transition-state theory on HSE06-D3(BJ)//r2SCAN+rVV10 run on otherwise H-terminated Si(111), reaction SiH2Cl2(g) → SiH2Cl* + Cl* (dissociative adsorption) at two neighbouring top atoms (bare Si and bare Si), slab model with a 1.15 nm² lateral cell (remark: r2SCAN+rVV10 missed its lab check on barriers) finished: log10 k_ads→TS (k in s⁻¹) at 800 °C = 11.3, log10 k_ads→TS (k in s⁻¹) at 1000 °C = 11.4